Rh(CH2CHCH2)3 adsorbed on Rh(111) precovered with 1.9 CH2CHCH2 per nm², 1.57 nm² cell by rev-vdW-DF2 (remark: this method missed its lab check on clean surfaces) => ΔE_ads (negative for stable adsorption) -1.52 eV
SiH3CH3 adsorbed on Si-terminated TaSi2(10-12) precovered with 9.2 Cl per nm², 1.53 nm² cell by r2SCAN+rVV10//rev-vdW-DF2 (remark: the same calculation in rev-vdW-DF2 missed its lab check on clean surfaces; the surface itself rearranges; the layer has a lower arrangement that the search missed; may include a further rebuilding of the surface; the layer is metastable) => ΔE_ads (negative for stable adsorption) -0.25 eV
Si-terminated MoSi₂(10-11) slab (hexagonal bulk structure) with CH₂CHCHCH₂ adsorbed by optB88-vdW//rev-vdW-DF2 (remark: the same calculation in rev-vdW-DF2 missed its lab check) => ΔE_ads (negative for stable adsorption) -1.54 eV, formation energy referenced to gas-phase CH₄ and H₂ 3.16 eV
MoCl₅ adsorbed on Ge(100)-(2×1) with one OH and one H per dimer, all OH on the same side of the row, 0.78 intact molecules per nm² by ωB97M-V//r2SCAN+rVV10 (remark: not checked against measurements; a bond of the surface opens) => binding energy to the surface (negative if bound) -2.17 eV
EtSH adsorbed on bare β-Si3N4(10-10), 0.76 intact molecules per nm² by HSE06-D3//r2SCAN+rVV10 (remark: not checked against measurements) => binding energy to the surface (negative if bound) -1.95 eV
AlH(CH₃)₂ adsorbed on Ta-precovered (17.9 nm⁻²) Al-terminated Al₃Ta(110), slab area 1.4 × 10⁻¹⁴ cm² per cell by optB88-vdW//rev-vdW-DF2 (remark: the same calculation in rev-vdW-DF2 missed its lab check on clean surfaces; it may split as it lands) => ΔE_ads (negative for stable adsorption) -3.45 eV, E_ads − E_ads(clean surface), positive if weaker -1.80 eV
(CH₃)₂NNH₂ adsorbed at Ru(0001) with 3.1 nm⁻² of pre-adsorbed Me-amd, 1.59 nm² cell, Me-amd: N,N'-dimethylacetamidinate by rev-vdW-DF2 (remark: this method missed its lab check on clean surfaces) => ΔE_ads (negative for stable adsorption) -0.35 eV
InMe3 adsorbed on bare α-Al2O3(1-102), coverage 0.82 per nm², intact by rev-vdW-DF2//r2SCAN+rVV10 (remark: not checked against measurements) => binding energy to the surface (negative if bound) -1.49 eV
OH adsorbed on AlN(10-10), with one F on each top Al and one H on each top N, coverage 1.08 per nm², intact by RPBE-D3//r2SCAN+rVV10 (remark: not checked against measurements; a bond of the surface opens) => binding energy to the surface (negative if bound) -0.46 eV
EtOH adsorbed on bare NiO(100), 0.73 intact molecules per nm² by HSE06-D3//r2SCAN+rVV10 (remark: not checked against measurements; no Hubbard U) => binding energy to the surface (negative if bound) -0.83 eV
CoCp(CO)2 adsorbed on Co/Si-terminated CoSi(100) precovered with 5.1 I per nm², slab area 1.56 × 10⁻¹⁴ cm² per cell by r2SCAN+rVV10//rev-vdW-DF2 (remark: the same calculation in rev-vdW-DF2 missed its lab check on clean surfaces; the slab's lower magnetic state isn't used) => ΔE_ads (negative for stable adsorption) -0.66 eV, E_ads − E_ads(clean surface), positive if weaker 1.84 eV
SiCl4 adsorbed on Ru/Si-terminated CsCl-type RuSi(110) precovered with 16.5 Ru per nm², slab area 0.97 × 10⁻¹⁴ cm² per cell by r2SCAN+rVV10//rev-vdW-DF2 (remark: the same calculation in rev-vdW-DF2 missed its lab check on clean surfaces; the program warned about an electronic state) => ΔE_ads (negative for stable adsorption) -1.12 eV
MoO2Cl2 adsorbed on hydroxylated monoclinic ZrO2(-111), with 2.3 terminal OH, 2.3 bridging OH and 2.3 H2O per nm², coverage 0.75 per nm², intact by RPBE-D3//r2SCAN+rVV10 (remark: not checked against measurements; a bond of the surface opens) => binding energy to the surface (negative if bound) -1.54 eV
Mo(C₆H₆)₂ adsorbed on the clean RuO₂(110) surface, 0.85 intact molecules per nm² by vdW-DF2 (remark: the same calculation in r2SCAN+rVV10 missed its lab check; partly dissociated, with a bond stretched by over 18%; at best metastable, as a reacted form is lower in r2SCAN+rVV10) => binding energy to the surface (negative if bound) -3.83 eV
CH₃F/Ti₅Si₃(0001) with mixed Si/Ti termination by optB88-vdW//rev-vdW-DF2 (remark: the same calculation in rev-vdW-DF2 missed its lab check; the program warned about an electronic state) => ΔE_ads (negative for stable adsorption) -0.62 eV, energy of formation from CH₄(g), HF(g) and H₂(g) 0.45 eV
SiBr₃CH₃ adsorbed on the Si-terminated HfSi(210) surface (b < c < a) by RPBE//rev-vdW-DF2 (remark: the same calculation in rev-vdW-DF2 missed its lab check) => ΔE_ads (negative for stable adsorption) 0.07 eV, formation energy ΔEf with respect to gaseous CH₄, SiH₄, HBr and H₂ -1.79 eV